{"compound": "TmSb", "space_group": "Pm-3m", "method": "r2SCAN+rVV10", "number of electrons in occupied 5d states per Tm atom": 2.0, "number of electrons in occupied 5s states per Sb atom": 1.6, "band center ε_5s − E_F of occupied Sb states [eV]": -9.49, "number of electrons in occupied 5p states per Sb atom": 3.7, "band center ε_5p − E_F of occupied Sb states [eV]": -2.78}
{"compound": "Y2IrPd3Ge4", "space_group": "P-4m2", "method": "r2SCAN", "number of electrons in occupied 4s states per Ge atom": 1.4, "band center ε_4s − E_F of occupied Ge states [eV]": -9.25, "number of electrons in occupied 4p states per Ge atom": 2.9, "band center ε_4p − E_F of occupied Ge states [eV]": -3.81}
{"compound": "Cs2AgI5", "space_group": "Fmmm", "method": "r2SCAN+rVV10", "number of electrons in occupied 5p states per Cs atom": 6.0, "VBM-referenced center of mass of the occupied Cs 5p partial DOS [eV]": -7.90, "number of electrons in occupied 4d states per Ag atom": 9.8, "VBM-referenced center of mass of the occupied Ag 4d partial DOS [eV]": -3.19, "number of electrons in occupied 5p states per I atom": 5.4, "VBM-referenced center of mass of the occupied I 5p partial DOS [eV]": -1.75}
{"compound": "Sc4PdCu3", "space_group": "P4/mmm", "method": "r2SCAN", "number of electrons in occupied 3d states per Sc atom": 1.9, "band center ε_3d − E_F of occupied Sc states [eV]": -2.02, "number of electrons in occupied 4d states per Pd atom": 9.3, "band center ε_4d − E_F of occupied Pd states [eV]": -3.69, "number of electrons in occupied 3d states per Cu atom": 9.7, "band center ε_3d − E_F of occupied Cu states [eV]": -3.36}
{"compound": "LaGa5", "space_group": "I4/mmm", "method": "r2SCAN", "number of electrons in occupied 5d states per La atom": 2.2, "band center ε_5d − E_F of occupied La states [eV]": -2.72, "number of electrons in occupied 4f states per La atom": 0.2, "band center ε_4f − E_F of occupied La states [eV]": -1.69, "number of electrons in occupied 4s states per Ga atom": 1.0, "band center ε_4s − E_F of occupied Ga states [eV]": -6.90}
{"compound": "iron", "space_group": "Fd-3m", "method": "r2SCAN", "number of electrons in occupied 3d states per Fe atom": 6.8, "band center ε_3d − E_F of occupied Fe states [eV]": -2.59}
{"compound": "C8H24AuIP2", "space_group": "Cmcm", "method": "r2SCAN+rVV10", "number of electrons in occupied 5d states per Au atom": 9.2, "VBM-referenced center of mass of the occupied Au 5d partial DOS [eV]": -3.92, "number of electrons in occupied 2p states per C atom": 3.6, "number of electrons in occupied 3p states per P atom": 2.9, "number of electrons in occupied 1s states per H atom": 0.6, "VBM-referenced center of mass of the occupied H 1s partial DOS [eV]": -5.05}
{"compound": "Mg2ZnAl9", "space_group": "P4/mmm", "method": "r2SCAN", "number of electrons in occupied 3d states per Zn atom": 9.9, "band center ε_3d − E_F of occupied Zn states [eV]": -7.88, "number of electrons in occupied 3p states per Al atom": 2.3, "band center ε_3p − E_F of occupied Al states [eV]": -4.05}
{"compound": "LaTiSb2", "space_group": "P4/nmm", "method": "r2SCAN+rVV10", "number of electrons in occupied 5d states per La atom": 2.3, "band center ε_5d − E_F of occupied La states [eV]": -2.64, "number of electrons in occupied 4f states per La atom": 0.2, "band center ε_4f − E_F of occupied La states [eV]": -1.88, "number of electrons in occupied 3d states per Ti atom": 2.9, "band center ε_3d − E_F of occupied Ti states [eV]": -1.58}
{"compound": "BaCoZn2Ga", "space_group": "P4/mmm", "method": "r2SCAN", "number of electrons in occupied 5p states per Ba atom": 6.0, "band center ε_5p − E_F of occupied Ba states [eV]": -13.96, "number of electrons in occupied 3d states per Co atom": 8.1, "band center ε_3d − E_F of occupied Co states [eV]": -1.99, "number of electrons in occupied 3d states per Zn atom": 10, "band center ε_3d − E_F of occupied Zn states [eV]": -7.26}
{"compound": "Rb2CaNpO4", "space_group": "P2/m", "method": "r2SCAN+U", "number of electrons in occupied 2p states per O atom": 5.0, "VBM-referenced center of mass of the occupied O 2p partial DOS [eV]": -2.87}
{"compound": "C7H3Li2NO4", "space_group": "C2/c", "method": "r2SCAN+rVV10", "number of electrons in occupied 2p states per C atom": 2.5, "VBM-referenced center of mass of the occupied C 2p partial DOS [eV]": -4.95, "number of electrons in occupied 2p states per O atom": 4.8, "VBM-referenced center of mass of the occupied O 2p partial DOS [eV]": -2.62, "number of electrons in occupied 2p states per N atom": 3.7, "VBM-referenced center of mass of the occupied N 2p partial DOS [eV]": -3.65}
{"compound": "Y3Ni4Ge2Si2", "space_group": "Immm", "method": "r2SCAN", "number of electrons in occupied 4p states per Ge atom": 3.1, "band center ε_4p − E_F of occupied Ge states [eV]": -2.53, "number of electrons in occupied 3p states per Si atom": 3.1, "band center ε_3p − E_F of occupied Si states [eV]": -3.38}
{"compound": "Pd4Pt15Ag", "space_group": "P4/mmm", "method": "r2SCAN", "number of electrons in occupied 4d states per Pd atom": 9.2, "band center ε_4d − E_F of occupied Pd states [eV]": -2.82, "number of electrons in occupied 5d states per Pt atom": 8.9, "band center ε_5d − E_F of occupied Pt states [eV]": -3.23, "number of electrons in occupied 4d states per Ag atom": 9.8, "band center ε_4d − E_F of occupied Ag states [eV]": -4.39}
{"compound": "Ni3Zn2Sb", "space_group": "P-3m1", "method": "r2SCAN", "number of electrons in occupied 3d states per Ni atom": 9.1, "band center ε_3d − E_F of occupied Ni states [eV]": -1.95, "number of electrons in occupied 3d states per Zn atom": 10, "band center ε_3d − E_F of occupied Zn states [eV]": -7.67, "number of electrons in occupied 5s states per Sb atom": 1.6, "band center ε_5s − E_F of occupied Sb states [eV]": -11.05}
{"compound": "CuNi2SeS2", "space_group": "Cmc21", "method": "r2SCAN", "number of electrons in occupied 3p states per S atom": 4.8, "band center ε_3p − E_F of occupied S states [eV]": -4.12}
{"compound": "FeCo6Pt12", "space_group": "R-3", "method": "r2SCAN", "number of electrons in occupied 3d states per Fe atom": 6.4, "band center ε_3d − E_F of occupied Fe states [eV]": -3.78, "number of electrons in occupied 3d states per Co atom": 7.6, "band center ε_3d − E_F of occupied Co states [eV]": -2.77, "number of electrons in occupied 5d states per Pt atom": 9.0, "band center ε_5d − E_F of occupied Pt states [eV]": -3.64}
{"compound": "Cs2PdI2Cl2", "space_group": "Pmm2", "method": "r2SCAN+rVV10", "number of electrons in occupied 5p states per Cs atom": 6.0, "VBM-referenced center of mass of the occupied Cs 5p partial DOS [eV]": -7.16, "number of electrons in occupied 4d states per Pd atom": 9.0, "VBM-referenced center of mass of the occupied Pd 4d partial DOS [eV]": -1.55, "number of electrons in occupied 5p states per I atom": 5.4, "VBM-referenced center of mass of the occupied I 5p partial DOS [eV]": -1.34}
{"compound": "Y(CN2)F", "space_group": "P21/m", "method": "r2SCAN", "number of electrons in occupied 4d states per Y atom": 1.2, "VBM-referenced center of mass of the occupied Y 4d partial DOS [eV]": -4.26, "number of electrons in occupied 2p states per C atom": 1.9, "VBM-referenced center of mass of the occupied C 2p partial DOS [eV]": -4.72, "number of electrons in occupied 2p states per N atom": 3.9, "VBM-referenced center of mass of the occupied N 2p partial DOS [eV]": -3.21}
{"compound": "C6H6N4O", "space_group": "P21/c", "method": "r2SCAN+rVV10", "number of electrons in occupied 2p states per C atom": 2.4, "VBM-referenced center of mass of the occupied C 2p partial DOS [eV]": -5.90, "number of electrons in occupied 1s states per H atom": 0.5, "VBM-referenced center of mass of the occupied H 1s partial DOS [eV]": -6.79, "number of electrons in occupied 2p states per O atom": 4.7, "VBM-referenced center of mass of the occupied O 2p partial DOS [eV]": -3.92}
{"compound": "Bi6MgO4(PO4)4", "space_group": "P-1", "method": "r2SCAN", "number of electrons in occupied 2p states per O atom": 5.0, "VBM-referenced center of mass of the occupied O 2p partial DOS [eV]": -2.74}
{"compound": "TlAgS3", "space_group": "Pnma", "method": "r2SCAN+rVV10", "number of electrons in occupied 6s states per Tl atom": 1.9, "VBM-referenced center of mass of the occupied Tl 6s partial DOS [eV]": -4.73, "number of electrons in occupied 6p states per Tl atom": 1.0, "number of electrons in occupied 4d states per Ag atom": 9.8, "VBM-referenced center of mass of the occupied Ag 4d partial DOS [eV]": -3.79, "number of electrons in occupied 3p states per S atom": 4.3}
{"compound": "La5Ge2As", "space_group": "I4/mcm", "method": "r2SCAN", "number of electrons in occupied 4p states per Ge atom": 2.8, "band center ε_4p − E_F of occupied Ge states [eV]": -1.99, "number of electrons in occupied 4s states per As atom": 1.5, "band center ε_4s − E_F of occupied As states [eV]": -10.77, "number of electrons in occupied 4p states per As atom": 3.8, "band center ε_4p − E_F of occupied As states [eV]": -2.90}
{"compound": "ZrV(PO4)2", "space_group": "C2/m", "method": "r2SCAN+U", "number of electrons in occupied 4d states per Zr atom": 1.7, "VBM-referenced center of mass of the occupied Zr 4d partial DOS [eV]": -6.90, "number of electrons in occupied 3d states per V atom": 3.4, "VBM-referenced center of mass of the occupied V 3d partial DOS [eV]": -0.95, "number of electrons in occupied 3p states per P atom": 1.0, "VBM-referenced center of mass of the occupied P 3p partial DOS [eV]": -7.91}